First-principles data

| Crystal | Symmetry | System | Theory | Remark | Result |
|---|---|---|---|---|---|
| monoclinic AgRhTe₄(100) | P2/m | - | RPBE | relaxed again to a volume 11% larger than its try's | OH adsorption energy (RPBE) 0.51 eV; OOH adsorption energy (RPBE) 3.82 eV; E_ads(OH) − E_ads(OOH) (RPBE) -3.315 eV |
| monoclinic Ca₂Pd₂Sb(101) | C2/c | - | RPBE | - | OH adsorption energy (RPBE) -1.20 eV |
| tetragonal MnPt₇Ge₂(001) | I4/mmm | - | RPBE | - | OH adsorption energy (RPBE) -0.07 eV; OOH adsorption energy (RPBE) 3.52 eV; E_ads(OH) − E_ads(OOH) (RPBE) -3.589 eV |
| rhombohedral Ca₂Pd₃Ga | R3̄m | slab: large | RPBE | - | OH adsorption energy (RPBE) -1.35 eV |
| monoclinic PdIrO₄(101̄) | P2/m | - | RPBE | - | OH adsorption energy (RPBE) 1.23 eV |
| hexagonal AcAu₄Zn₆ | P6̄m2 | - | RPBE | −1.80 eV on another face | OH adsorption energy (RPBE) -1.04 eV |
| monoclinic Pd₅B(010) | P2₁/c | - | RPBE | - | OH adsorption energy (RPBE) -0.14 eV |
| Hf5TaGe4 | P4/m | slab: large | RPBE | −2.59 eV on another face | OH adsorption energy (RPBE) -2.119 eV |
| tetragonal DyIr₂Si₂(001) | I4/mmm | - | RPBE | - | OH adsorption energy (RPBE) -1.32 eV |
| tetragonal CaNi₂Ge₂(103) | I4/mmm | - | RPBE | - | OH adsorption energy (RPBE) -0.77 eV; chlorine adsorption energy calculated with the RPBE functional -1.51 eV; RPBE-calculated ΔE_ads(Cl) − ΔE_ads(OH) -0.741 eV |
| orthorhombic Li₃Cu₁₃ | Amm2 | - | RPBE | −1.12 eV on another face | OH adsorption energy (RPBE) -0.43 eV |
| CaCo2Si2 | I4/mmm | (001) surface | RPBE | - | OH adsorption energy (RPBE) -1.24 eV; chlorine adsorption energy calculated with the RPBE functional -2.14 eV; RPBE-calculated ΔE_ads(Cl) − ΔE_ads(OH) -0.901 eV |
| Li3Cu8 | P-1 | - | RPBE | −1.34 eV and −0.86 eV on other faces | OH adsorption energy (RPBE) -0.55 eV |
| monoclinic Cu₃AsSe₃S | Cm | - | RPBE | - | OH adsorption energy (RPBE) 0.66 eV |
| hexagonal GaTi₄N₃(101̄0) | P6₃/mmc | slab: large | RPBE | - | OH adsorption energy (RPBE) -1.30 eV |
| monoclinic Cu₂TiTe₃(201̄) | C2/m | - | RPBE | relaxed again to a volume 9% larger than its try's | OH adsorption energy (RPBE) -0.05 eV; OOH adsorption energy (RPBE) 3.38 eV; E_ads(OH) − E_ads(OOH) (RPBE) -3.426 eV |
| φ-AgIn₂(110) | - | slab: large | RPBE | relaxed again to a volume 9% larger than its try's | OH adsorption energy (RPBE) 0.03 eV |
| hexagonal LaMg₆Zn₄(112̄0) | P6̄m2 | - | RPBE | - | OH adsorption energy (RPBE) -1.78 eV; chlorine adsorption energy calculated with the RPBE functional -2.31 eV; RPBE-calculated ΔE_ads(Cl) − ΔE_ads(OH) -0.529 eV |
| hexagonal PrMgIn(112̄1) | P6̄2m | - | RPBE | - | OH adsorption energy (RPBE) -2.01 eV; chlorine adsorption energy calculated with the RPBE functional -2.54 eV; RPBE-calculated ΔE_ads(Cl) − ΔE_ads(OH) -0.532 eV |
| tetragonal Ca₅Zn₃(001) | I4/mcm | slab: large | RPBE | - | OH adsorption energy (RPBE) -2.00 eV |
| orthorhombic Ho₂IrGe(001) | Amm2 | slab: large | RPBE | - | OH adsorption energy (RPBE) -1.40 eV; OOH adsorption energy (RPBE) 1.99 eV; E_ads(OH) − E_ads(OOH) (RPBE) -3.387 eV |
| tetragonal YPt₂Si₂(112) | P4/nmm | - | RPBE | - | OH adsorption energy (RPBE) -0.93 eV; OOH adsorption energy (RPBE) 2.38 eV; E_ads(OH) − E_ads(OOH) (RPBE) -3.309 eV |
| hexagonal YAu₄Zn₆(202̄1) | P6̄m2 | - | RPBE | - | OH adsorption energy (RPBE) -1.15 eV; chlorine adsorption energy calculated with the RPBE functional -1.65 eV; RPBE-calculated ΔE_ads(Cl) − ΔE_ads(OH) -0.499 eV |
| ScTi2Co3 | P4/mmm | (110) surface, slab: large | RPBE | - | OH adsorption energy (RPBE) -1.69 eV |